{"compound": "trigonal WMoS2Te2", "space_group": "P3m1, #156", "system": "-0.75% (0001) biaxial strain", "method": "PBE+D3(BJ)", "E_strain [meV/atom]": 1.707, "avg. in-plane stress (+ = tension) [GPa]": -1.672}